1. Ag8ScAs7Se16 in P-1: r2SCANh D_calc 6.31 g/cm3, energy relative to competing phases 80 meV per atom
2. Ba2Hf3Nb4O18 in P21/c, start: r²SCAN: G0W0 from r2SCAN G0W0-corrected r2SCAN minimum direct band gap 5.41 eV, offset of the smallest direct gap above the band gap in G0W0 starting from r2SCAN 0.01 eV
3. Sn₄TiO₁₀ in P-42₁m, (2 0 1) facet: DFT (r2SCAN) surface energy 1.4 J m-2
4. Sc2SiTe in R-3m: r2SCAN+rVV10 heat of formation -1.1 eV/atom